Calculated properties

hydroxylated α-Al2O3(0001), with 15.3 bridging OH per nm², band of the bend of OH bonded to two Al (the 3rd highest in wavenumber of 3 such; 4 modes per cell) at the reacting site after the step O-H* + O-MoF5* → (O)2MoF4* + HF (earlier: MoF6 binds at O-H and loses F as HF), 1.4 nm² cell by r²SCAN+rVV10 (remark: the product may have lower forms) → proportion of the band due to the named motion 70 %
clean Ir(111) surface, band of the bend of IrH bonded to 9 Ir (mixed with the skeletal bend at CH bonded to two C and Ir; the lower in wavenumber of 2 such; one mode per cell) at the reacting site before the step C5H5* + H* → CpH (earlier: CpH dissociates at a bond to H), 1.0 nm² per periodic cell by r²SCAN+rVV10 → proportion of the band due to the named motion 60 %